Simulation summary

* Hf<sub>6</sub>MnAs<sub>2</sub> (P-62m, #189), substitutional Si on the As site, 1 in 6: HSE06 substitutional energy 0.7 eV
* Mg<sub>2</sub>YAu<sub>2</sub> (I4/mmm, #139), substitutional Ga on the Au site, 1 in 10: HSE06 substitutional energy 0.5 eV
* Cs<sub>2</sub>ThCl<sub>6</sub> (Fm-3m, #225), substitutional K on the Cs site, 1 in 8: PBEsol substitutional energy 0.5 eV
* TiS<sub>2</sub> (P-3m1, #164), substitutional Cu on the Ti site, 1 in 9: LDA (remark: doubtful: it includes the strain energy of another functional's geometry) substitutional energy 5.3 eV
* ZrS<sub>3</sub> (P2<sub>1</sub>/m, #11), substitutional Al on the S site (site 2 of 3), 1 in 36: r2SCAN+D3(BJ) substitutional energy 1.1 eV
* rhombohedral perovskite LaGaO<sub>3</sub>, substitutional Ge on the Ga site, 1 in 6: PBEsol substitutional energy 2.3 eV
* ordered GaP<sub>0.875</sub>As<sub>0.125</sub> (P3m1, #156), substitutional Zn on the Ga site (site 6 of 8), 1 in 24: PBEsol substitutional energy 0.7 eV
* Nb<sub>6</sub>WIr (Amm2, #38), substitutional vanadium on the Nb site (site 1 of 4), 1 in 24: PBEsol substitutional energy 0.2 eV
* InTe (Fm-3m, #225), substitutional Zn on the In site, 1 in 16: PBEsol (remark: doubtful) substitutional energy 0.2 eV
* Nb<sub>5</sub>Si<sub>3</sub> (Fmmm, #69), substitutional Sb on the Si site (site 3 of 3), 1 in 12: HSE06 substitutional energy 2.7 eV
* K<sub>2</sub>NaInBr<sub>4</sub> (P2/m, #10), substitutional Pb on the In site, 1 in 4: LDA (remark: doubtful: it includes the strain energy of another functional's geometry) substitutional energy 1.4 eV
* RbZnP (P-6m2, #187), substitutional Te on the P site, 1 in 12: HSE06 (remark: doubtful: it includes the strain energy of another functional's geometry) substitutional energy 0.3 eV
* OII-HfO<sub>2</sub>, substitutional Te on the Hf site, 1 in 8: LDA (remark: doubtful: it includes the strain energy of another functional's geometry) substitutional energy 8.6 eV
* ZnS (P3m1, #156), substitutional Na on the Zn site (site 2 of 8), 1 in 24: MS0 (remark: doubtful: it includes the strain energy of another functional's geometry) substitutional energy 1.1 eV
* ZnBF5 (C2/c), Ga substituting for Zn, 1 in 4: r2SCAN+D4 (remark: doubtful: it includes the strain energy of another functional's geometry) substitutional energy 1.9 eV
* Zn<sub>3</sub>Ta<sub>2</sub>O<sub>8</sub> (C2/c, #15), substitutional Ca on the Zn site (site 2 of 2), 1 in 6: PBEsol substitutional energy -3.4 eV